formula; space group; system; method; remark; result
theta-Al2O3; -; N_i migration, path: the lowest for long-range travel along one line, charge -3; r2SCAN meta-GGA; not checked against measurements; migration energy 1.47 eV
hexagonal Si2Ta; P6222, hexagonal; unsupported nanowire of diameter 0.87 nm with its axis along [0001], made, 27-atom Ta9Si18 repeat unit; PBEsol on rescaled r2SCAN geometries; partly reconstructed from the ideal cut; "highest atom-resolved magnetic moment 0.13 μB; minimum atomic magnetic moment m_min (negative when opposite to the largest moment) -0.01 μB; summed site magnetic moments Σm_i per 27-atom cell 0.25 μB"
SiH3SiHSiH3 adsorbed at 4.0 N(CH3)2 nm⁻² precoverage on the Si-terminated tetragonal MoSi2(112) surface; -; supercell area of 1.24 nm²; optB88-vdW//rev-vdW-DF2; the same calculation in rev-vdW-DF2 missed its lab check on clean surfaces; "formation energy relative to SiH4(g) and H2(g) -0.11 eV; shift in adsorption energy vs. the clean surface (positive if weaker) 1.01 eV"
monoclinic GaInO4Zn; P2/m, monoclinic; Li-Ga pair (Li_Zn–Ga_Zn), Ga and Zn ordered in rows, charge +1, spin 1/2, about C1 symmetry, nucleus: Ga with 5 O at 1.87 to 2.12 Å, 1.92 Å from the atom with the most spin; HSE06 hybrid DFT; the isotropic part lacks core polarization; "Fermi contact term for ⁶⁹Ga -81.5 MHz; Ga-69 dipolar hyperfine constant A_dip (A∥ = A_iso + 2A_dip) -1.21 MHz"
the gas-phase protolysis TiH2CpCl + H2 → TiH3Cp + HCl; -; -; ωB97X-D3(BJ); -; "r_Ti–H (new bond in product 1) 1.71 angstrom; MBO of the newly formed Ti–H bond in product 1 0.95; first product's Hirshfeld charge on titanium 0.37 e; H-Cl distance (new bond, second product) 1.28 angstrom; Mayer bond order between the newly bonded H and Cl atoms in the second product 0.99"
rhombohedral AlLaO3; R-3c, rhombohedral; Zn on the Al site, most favourable atomic arrangement for each defect charge; HSEsol; "rough, as the host's stress is far from linear; not checked against measurements"; "V_rel (q = +1, EF = VBM) 6.8 Å³; V_rel (q = +1, EF = CBM) 5.0 Å³"
4H-SiC; P63mc; Se on C's site, 4H polytype, charge +2, on the C site with 4 Si at 1.89 Å; r2SCAN meta-GGA; "such values missed their lab check; the frozen core may make Si's shifts 10 to 20% too large"; "Si 2p core-electron binding energy shift ΔCEBE referenced to defect-free bulk (initial-state model, mean of 3 atoms at a distance of 2.2 Å from the defect centre) 1.29 eV; initial-state Si 2p core-level shift ΔEB with respect to the perfect crystal for the atom at 2.3 Å from the defect centre 1.37 eV; initial-state Si 2p core-level shift ΔEB with respect to the perfect crystal for the atom at 3.2 Å from the defect centre 1.00 eV"
reaction Rh(Me-amd)(CO)2* → Rh(Me-amd)(CO)* + CO* on Rh(111) precovered with 1.9 Me-amd per nm²; -; 1.57 nm² cell, Me-amd: N,N'-dimethylacetamidinate; optB88-vdW//rev-vdW-DF2; "the same calculation in rev-vdW-DF2 missed its lab check on clean surfaces' barriers; it binds differently on the clean surface"; transition-state destabilization relative to the clean surface, both energies referenced to the gas (positive = less stable) 0.18 eV
pristine Ru(0001) after an uptake of 11.9 O atoms nm⁻²; -; recoil ejection of O from the surface, 5.392 eV O recoil perpendicular to and away from the surface, outermost site, 3 O–Ru surface bonds, cell area 0.76 nm², 0 K, one run; r2SCAN molecular dynamics; -; "m(O) within the atomic spheres at t = 7.06 fs 0.00 μB; m(O) within the atomic spheres at t = 16.97 fs 1.11 μB; m(O) within the atomic spheres at t = 32.61 fs 1.38 μB; m(O) within the atomic spheres at t = 53.61 fs 1.50 μB"
substrate-free film of 6 cation layers cut parallel to (0001) from a wurtzite-type AlN crystal (P63mc); -; 2×2 in-plane supercell, A = 33 Å², 1 NH2⁻ added to the positive termination and an equal number of H⁺ to the negative one; r2SCAN on r2SCAN+rVV10 geometries; "not checked against measurements; unsure, as the film's gap is nearly or fully closed in r2SCAN+rVV10; without spin, though a triplet is lower in r2SCAN+rVV10; it may have no barrier to the lower form; sensitive to the arrangement of H; only metastable"; vacuum level offset ΔE_vac (positive polar face minus negative polar face) -3.03 eV
HBr/Si(100) at a coverage of 1.7 HBr per nm² (starting from the clean p(2×2) buckled-dimer surface); -; recoil ejection of SiBr from the surface, SiBr group with 3 Si–Si bonds to the solid and its Si at 2.08 Å below the outermost atom, launched as a whole with 18.89 eV along the outward normal, 1.18 nm² surface cell, T = 0 K, single trajectory; r2SCAN molecular dynamics; -; "kinetic energy of SiBr along the surface normal at t = 9.06 fs 17.93 eV; kinetic energy of SiBr along the surface normal at t = 18.48 fs 15.82 eV; kinetic energy of SiBr along the surface normal at t = 28.14 fs 13.68 eV; kinetic energy of SiBr along the surface normal at t = 38.13 fs 12.37 eV; kinetic energy of SiBr along the surface normal at t = 50.23 fs 11.37 eV; kinetic energy of SiBr along the surface normal at t = 61.07 fs 10.50 eV"
Ge(110), with one H on each top Ge atom; -; etch step (*Ge)(*GeH)2GeF + F(g) → (*GeH)2GeF2 + *Ge• (F• breaking the Ge-Ge back bond), 1.36 nm² cell; r2SCAN+rVV10; -; r(Ge–F) for the newly formed bond, product 1.75 angstrom
amorphous Ga-Zn mixed oxide with a molar Ga-to-Zn ratio of 5:1; -; O atom (bonded to 2 Ga and 1 Zn at 1.80 to 2.03 Å), non-defective cell, melt-quench realization 7; r2SCAN with semicore states; "such values missed their lab check; a learned potential made the glass"; ¹⁷O quadrupolar coupling constant C_Q 3.97 MHz
baddeleyite-type HfO2; -; Nb-In pair (Nb_Hf–In_Hf), most favourable atomic arrangement for each defect charge; HSE06 hybrid DFT; "the supercell may bias an open shell's anisotropy; not checked against measurements"; "ΔE^f (q = +1, EF = Ev, hydrostatic, ΔV/V0 = -1.5%) -10 meV; ΔE^f (q = +1, EF = Ev, hydrostatic, ΔV/V0 = +1.5%) -8 meV; formation energy at -2% (001) biaxial strain relative to the unstrained crystal, charge state +1, Fermi level at the valence band maximum -155 meV; formation energy at +2% (001) biaxial strain relative to the unstrained crystal, charge state +1, Fermi level at the valence band maximum 44 meV; ΔEf (q = +1, EF = E_VBM) at -1% strain under uniaxial stress along [100] -27 meV; ΔEf (q = +1, EF = E_VBM) at +1% strain under uniaxial stress along [100] 21 meV"
RuSi; Pm-3m; dissolved Sc, rich limits set by the pure elements or spontaneous vacancies, ignoring other compounds; r2SCAN meta-GGA; "this method missed its lab check; may not be converged with the cell's size; this route is in doubt"; "equilibrium Ea for Ru-vacancy-assisted diffusion from the ground-state site, Ru-rich 6.61 eV; activation energy for Ru-vacancy-mediated diffusion at equilibrium under Si-rich conditions, referenced to the most stable site 5.80 eV"
clean In0.5Ga0.5As(110); -; "surface As atom (bonded to Ga, and to O and Ru of the adsorbate; 1.5 Å above the adsorbate-free surface's top heavy atom) beside intact adsorbed RuO4, at a coverage of 0.69/nm²"; PBEsol ΔSCF on r2SCAN+rVV10 geometries; "its lab check passed, but had no case like this; the alloy is an ordered stand-in; a bond of the surface opens; less sure, as electrons probably drifted into a level that the hole pulls down"; As 3d5/2 BE shift from the substrate signal 1.14 eV
cubic Y2O3; Ia-3; Al on Y's site next to N on O's site, charge +4, C1 symmetry, local vibrational mode: the 6th highest of 6; r2SCAN meta-GGA; -; "fractional contribution to the kinetic energy of the mode from one oxygen atom located 1.38 Å from the defect nitrogen 0.45; fractional contribution to the kinetic energy of the mode from one oxygen atom located 1.33 Å from the defect nitrogen 0.35; kinetic energy distribution (KED) fraction for the N atom in the defect 0.11; kinetic energy distribution (KED) fraction for the Al atom in the defect 0.02"
cubic Al; Fm-3m, cubic; randomly distributed Sb_Al substitutional defects, concentration of 2.9 per 100 host sites; DFT (PBEsol); -; "typical dNN(Sb–Sb) 4.47 angstrom; typical shortest Sb–Al distance for each Sb atom 2.89 angstrom; typical dNN(Al–Al) 2.80 angstrom"
amorphous In-Ga-Zn oxide (In:Ga:Zn = 2:1:1); -; "H atom (of a hydroxyl; nearest O at 0.981 and 2.07 Å; its O has Ga at 1.91 Å (which has 4 O), Zn at 2.00 Å (4 O), In at 2.47 Å (7 O)) at interstitial H (charge -1; as a hydroxyl; nearest metals Ga at 2.2 Å, Zn at 2.3 Å, In at 2.4 Å, In at 3.0 Å and In at 3.0 Å)"; HSE06 on r2SCAN geometries; "such values missed their lab check, which had only other elements; a learned potential made the glass; it may ionize in a larger cell; metals trap two of the electrons, and in HSE06 such forms are almost never as stable as charge +1"; "²H quadrupole coupling constant C_Q 0.254 MHz; η (EFG) 0.05"
sandwich of non-crystalline SiO2 between TiN(001) slabs (oxygen content raised by 1.7 atoms per nm²); -; "O atom (bonded to 1 Si at 1.59 Å and 1 Ti at 1.88 Å with an angle of 148°; 3.2 Å from the defect's centre; 2.1 Å into the amorphous SiO2 from the electrode's outer plane) at O on N's site (in the electrode's outer plane) in a stack"; PBEsol ΔSCF on r2SCAN geometries; "atoms' shifts narrowly missed their lab check; one small model of the interface; the oxide's binding energies are probably too high"; O 1s BE (vs. EF, calibrated to one measured line) 530.93 eV
a-In–Ga–Zn–O with cation ratio In:Ga:Zn = 1:1:2; -; "O atom (bonded to 2 Ga and 1 Zn; to 1 Ga and 2 Zn without the defect; 3.13 Å from the defect) at interstitial H (charge -1; as H on metal; nearest metals Ga at 1.6 Å, In at 2.2 Å, Zn at 2.6 Å, Zn at 2.7 Å and Ga at 3.6 Å)"; HSE06 on r2SCAN geometries; "such values missed their lab check; a learned potential made the glass; usually not the lowest form at this charge; includes a lasting rearrangement of the glass"; ¹⁷O quadrupolar coupling constant C_Q 5.67 MHz
TiN; Fm-3m; interstitial Ga; RPBE on r2SCAN geometries; not checked against measurements; heat of solution of Ga from bulk gallium 10.04 eV
the reaction HI* → H* + I* on Mo(110) precovered with 2.7 CH2CHCH2 per nm²; -; 1.12 nm² cell; harmonic transition-state theory on RPBE//rev-vdW-DF2; any barrier to entering the layer is left out; log10 of the reactive sticking coefficient at 300 °C, neglecting site blocking by the layer -4.3
a single Re adatom on W(100); -; -; r2SCAN+rVV10; the slab's magnetism may be an artefact; "closest W separation at the diffusion saddle point (lowest-barrier hop) 2.38 angstrom; Δz from the clean surface's topmost atom, at the saddle point of the hop with the lowest activation energy 1.89 angstrom; Bader partial charge at the lowest-barrier hop's transition state -0.47 e; abs(μ_spin) on the adatom (Hirshfeld, easiest-hop saddle) 1.40 μB"